{"compound": "rhombohedral ordered Sr2AsBr0.5I0.5", "space_group": "No. 166", "method": "r2SCAN+SOC", "cell volume per atom [Å³ per atom]": 34.7}
{"compound": "monoclinic calcium stannate", "space_group": "No. 12", "method": "r2SCAN+D3(BJ)", "calculated Eg (direct) [eV]": 2.999}
{"compound": "tetragonal Sc2Al", "space_group": "No. 139", "method": "HSE06", "calculated bandgap energy [eV]": 0.00}
{"compound": "monoclinic C2BiO3", "space_group": "No. 12", "system": "biaxial ε∥ = -2.4%, (100) plane", "method": "GW (G₀W₀@r2SCAN)", "calculated Eg (direct) [eV]": 4.373}
{"compound": "rhombohedral CdSiF6", "space_group": "No. 148", "method": "r2SCAN+D3(BJ)-ATM", "formation energy [eV/atom]": -3.10}
{"compound": "tetragonal CrPb2", "space_group": "No. 139", "method": "SevenNet-0 (machine-learned potential)", "remark": "not the ground state", "cell volume per atom [Å³ per atom]": 26.3}
{"compound": "tetragonal BaAg2As2", "space_group": "No. 123", "method": "r²SCAN", "near-Fermi-level density of states (DOS, window half-width ≈ 0.2 eV) [states/eV per atom]": 0.344, "direction-averaged Drude plasma frequency [eV]": 5.379, "free-carrier plasma energy in the ab plane [eV]": 3.891, "c-axis Drude plasma frequency [eV]": 7.518, "ρ × λ (directional average) [10⁻¹⁶ Ω m²]": 16.08, "product of resistivity and electron mean free path in the ab plane [10⁻¹⁶ Ω m²]": 26.22}
{"compound": "rhombohedral ordered In0.6Ga0.4As0.2Sb0.8", "space_group": "No. 160", "method": "PBEsol+D3(BJ)", "cell volume per atom [Å³ per atom]": 29.9}
{"compound": "monoclinic strontium gallate", "space_group": "No. 11", "method": "AM05", "remark": "doubtful", "orientationally averaged effective hole mass (harmonic average) [mₑ]": 1.528}
{"compound": "tetragonal Mg2Sc2Ni", "space_group": "No. 139", "system": "biaxial ε∥ = -2%, (001) plane", "method": "MACE-MPA-0 (machine-learned potential)", "remark": "without LO-TO splitting", "top zone-centre optical mode [cm^-1]": 237}
{"compound": "hexagonal ordered Si0.5Ge0.5", "space_group": "No. 187", "method": "HSEsol", "calculated Eg (direct) [eV]": 1.102}
{"compound": "LiTlS", "space_group": "P3m1", "system": "+1.12% shear strain between [0001] and [1-100]", "method": "PBEsol", "strain energy Es [meV/atom]": 0.042, "tangential stress [GPa]": 0.053}